DFT-r2SCAN predicts that Hf substituting for Ca in Ca2YPt9 (C2/m) (1 in 6) has a N(E) within ~0.4 eV of E_F of 0.621 states/eV per atom.
DFT-PBEsol gives tetragonal HfTi4NbN6 (P4mm, No. 99) a N(E) within ~0.4 eV of E_F of 0.410 states/eV per atom.
r2SCAN+SOC predicts that a Si_Al center in Heusler TiCu2Al (1 in 8) has a N(E) within ~0.4 eV of E_F of 0.434 states/eV per atom.
DFT (LDA) predicts that monoclinic CuAuAgZn4 (P2/m, No. 10) has a N(E) within ~0.4 eV of E_F of 0.263 states/eV per atom.
DFT-PBEsol gives hexagonal YOs3B2 (P6/mmm, No. 191) a N(E) within ~0.4 eV of E_F of 0.590 states/eV per atom.
optB86b-vdW predicts that trigonal Co3Pd2 (P3m1, No. 156) has a N(E) within ~0.4 eV of E_F of 1.027 states/eV per atom, a DOS spin polarization near E_F of -60.67 % and a maximum atom-resolved spin moment of 1.888 Bohr magnetons.
DFT-PBEsol predicts that Hf substituting for Ca (site 2 of 3) in Ca2MgAg3 (P-3m1) (1 in 12) has a N(E) within ~0.4 eV of E_F of 0.555 states/eV per atom.
r2SCAN-L predicts that orthorhombic Ba2Ag4Zn3Ga (C222, No. 21) has a N(E) within ~0.4 eV of E_F of 0.521 states/eV per atom.
DFT-HSE06 predicts that a neutral Ti vacancy (next to 12 Co, 3 Nb and 1 Ti) in Ti3NbCo8 (Cm) (36-atom cell) has a N(E) within ~0.4 eV of E_F of 0.830 states/eV per atom.
HISS gives a neutral Ti vacancy in TiPdNiAl (F-43m) (32-atom cell) a N(E) within ~0.4 eV of E_F of 0.404 states/eV per atom.
BEEF-vdW predicts that a neutral Se vacancy (next to 1 Cu and 3 Ti) in CuTi4InSe8 (I-4m2) (28-atom cell) has a N(E) within ~0.4 eV of E_F of 0.524 states/eV per atom, a DOS spin polarization near E_F of 57.17 %, a total spin moment m_s of the cell of 7.242 Bohr magnetons and a maximum atom-resolved spin moment of 0.858 Bohr magnetons.
DFT-PBEsol gives a neutral Va_Zr center in hexagonal Hf3Zr3CoSb2 (P-62m, No. 189) (27-atom cell) a N(E) within ~0.4 eV of E_F of 0.927 states/eV per atom.
DFT-PBEsol gives a Ga_B center (site 1 of 3) in tetragonal BaYB12 (P4/mmm, No. 123) (1 in 24) a N(E) within ~0.4 eV of E_F of 0.076 states/eV per atom.
DFT-HSE06 gives a neutral Va_C center (site 2 of 2) in monoclinic Zr5C4N (C2/m, No. 12) (30-atom cell) a N(E) within ~0.4 eV of E_F of 0.182 states/eV per atom.
DFT (LDA) predicts that trigonal YSc2 (P-3m1, No. 164) has a N(E) within ~0.4 eV of E_F of 1.793 states/eV per atom.
WC gives a Ni_Pd center (site 4 of 4) in monoclinic TaPd3 (P2_1/m, No. 11) (1 in 24) a N(E) within ~0.4 eV of E_F of 0.446 states/eV per atom.
DFT-r2SCAN gives a Bi_Hg center in orthorhombic Ag2HgSnSe2Te2 (Fmm2, No. 42) (1 in 4) a N(E) within ~0.4 eV of E_F of 0.141 states/eV per atom.
DFT-HSE06 gives a neutral Va_Pd center (site 3 of 4) in tetragonal ZrPd9Sb2 (P4/mmm, No. 123) (24-atom cell) a N(E) within ~0.4 eV of E_F of 0.396 states/eV per atom.
HSE12 gives monoclinic ordered Ge0.5Si2Sn0.5C2 (Cm, No. 8) a N(E) within ~0.4 eV of E_F of 0.074 states/eV per atom.
DFT-PBEsol predicts that hexagonal La7Ir3 (P6_3mc, No. 186) has a N(E) within ~0.4 eV of E_F of 1.045 states/eV per atom.
DFT-PBEsol predicts that a neutral Va_Ga center (next to 8 Ga, 2 Sr and 2 Zn) in triclinic SrZn3Ga9 (P-1, No. 2) (26-atom cell) has a N(E) within ~0.4 eV of E_F of 0.361 states/eV per atom.
OFR2 predicts that a Co_Rh center in orthorhombic Ca2LaRh (Cmcm, No. 63) (1 in 6) has a N(E) within ~0.4 eV of E_F of 0.775 states/eV per atom.
r2SCAN+rVV10 predicts that a Ni_Ge center in hexagonal Ti5Ge3 (P6_3/mcm, No. 193) (1 in 12) has a N(E) within ~0.4 eV of E_F of 0.718 states/eV per atom.
vdW-DF3-opt2 predicts that orthorhombic ZrTa2N4 (Cmcm, No. 63) has a N(E) within ~0.4 eV of E_F of 0.384 states/eV per atom.
DFT-r2SCAN gives a neutral Va_Ge center (5-fold site) in tetragonal Ir5Ge7 (I4mm, No. 107) (36-atom cell) a N(E) within ~0.4 eV of E_F of 0.334 states/eV per atom.
r2SCAN+rVV10 predicts that a neutral Va_Rh center (site 5 of 5) in tetragonal CrFeRh14 (P4/mmm, No. 123) (32-atom cell) (remark: doubtful) has a N(E) within ~0.4 eV of E_F of 1.191 states/eV per atom, a DOS spin polarization near E_F of 7.05 %, a total spin moment m_s of the cell of 8.739 Bohr magnetons and a maximum atom-resolved spin moment of 3.448 Bohr magnetons.
DFT-HSE06 gives AlB2-type VB2 (P6/mmm) a N(E) within ~0.4 eV of E_F of 0.297 states/eV per atom.
DFT-r2SCAN gives a neutral Va_B center in tetragonal Cr2CoB2 (P4/mbm, No. 127) (40-atom cell) a N(E) within ~0.4 eV of E_F of 0.580 states/eV per atom, a DOS spin polarization near E_F of 49.38 %, a total spin moment m_s of the cell of 35.76 Bohr magnetons and a maximum atom-resolved spin moment of 1.651 Bohr magnetons.
SOGGA predicts that orthorhombic La4NiGa3 (Pmm2, No. 25) has a N(E) within ~0.4 eV of E_F of 1.044 states/eV per atom.
DFT-r2SCAN gives a neutral W-on-Ta antisite in TaNb2WC3 (R3m) (28-atom cell) a N(E) within ~0.4 eV of E_F of 0.411 states/eV per atom.
DFT-r2SCAN gives Fe substituting for Ir in Zr3Ti2Ir3 (P63/mcm) (8.33% Fe) a N(E) within ~0.4 eV of E_F of 0.942 states/eV per atom.
vdW-DF3-opt2 predicts that a Ta_Ti center (site 2 of 3) in trigonal Ti10Ge7 (P-31m, No. 162) (1 in 20) has a N(E) within ~0.4 eV of E_F of 0.718 states/eV per atom.